First-principles data

Cu₂GeO₃ (space group Cmc2₁) by r2SCAN+U => bulk modulus B0 37 GPa
Be₄ZrHf (space group P6/mmm) by PBEsol => bulk modulus B0 128 GPa
Sn2Ge3PI (space group Fdd2) by r2SCAN => bulk modulus B0 51 GPa
BiVWO6 (space group Pna21) by r2SCAN+U => bulk modulus B0 126 GPa
CdCsSbTe₃ (space group Cmcm) by r2SCAN => bulk modulus B0 19 GPa
TaGa₂O₃ (space group P-31m) by r2SCAN+rVV10 => bulk modulus B0 94 GPa
Au₈Mg₆La₃Ca₃LiTe₆ (space group P4/nmm) by r2SCAN => bulk modulus B0 54 GPa
Co₄V₃TiCaNaSb₆ (space group Pm) by r2SCAN => bulk modulus B0 84 GPa
GaAgTl₄Te₄ (space group P-42m) by r2SCAN => bulk modulus B0 20 GPa
Co₄Fe₃Mn₂ (space group I4/mmm) by r2SCAN => bulk modulus B0 168 GPa
CuTa3O8 (space group Ibam) by r2SCAN => bulk modulus B0 222 GPa
WVO₅ (space group P-1) by r2SCAN+U => bulk modulus B0 127 GPa
In7AlP8 (space group F-43m) by r2SCAN+rVV10 => bulk modulus B0 73 GPa
magnesium indium telluride (MgIn₂Te₄) (space group I-4) by r2SCAN+rVV10 => bulk modulus B0 28 GPa
Mg3V2O8 (space group R-3m) by r2SCAN => bulk modulus B0 126 GPa
InPd (space group P6₃/mmc) by r2SCAN+rVV10 => bulk modulus B0 109 GPa
BeTe (space group P42/mnm) by r2SCAN => bulk modulus B0 54 GPa [measured: BeTe (F-43m): bulk modulus = 66.8 GPa]
NiCo₂Zr₂YSb₃ (space group P3m1) by r2SCAN => bulk modulus B0 125 GPa
PrOs4P12 (space group Im-3) by r2SCAN => bulk modulus B0 187 GPa
InSr (space group Fdd2) by r2SCAN => bulk modulus B0 30 GPa
Au₃FeCo₂O₆ (space group C2/m) by r2SCAN+U => bulk modulus B0 183 GPa
HfSc₂MgDy₆S₁₄ (space group Pm) by r2SCAN+rVV10 => bulk modulus B0 90 GPa
SnBeP₂ (space group Pna2₁) by r2SCAN => bulk modulus B0 79 GPa
SnGa₃Mn₁₁Ta (space group Pm-3m) by r2SCAN => bulk modulus B0 98 GPa
V₂ZrCrO₆ (space group R3) by r2SCAN => bulk modulus B0 205 GPa
W₂VB₃ (space group Cmcm) by r2SCAN+D4 => bulk modulus B0 345 GPa
Y₃CCl (space group C2/m) by r2SCAN => bulk modulus B0 71 GPa
Pd₄Ba₅S (space group Immm) by r2SCAN => bulk modulus B0 35 GPa
Ta₃LaO₆ (space group P6₃/mcm) by r2SCAN => bulk modulus B0 173 GPa
In₅Te₄Br (space group I4/mmm) by r2SCAN => bulk modulus B0 34 GPa
OsTc7N4 (space group P63/mmc) by r2SCAN => bulk modulus B0 374 GPa
ReMoGe₃As (space group Cm) by r2SCAN => bulk modulus B0 158 GPa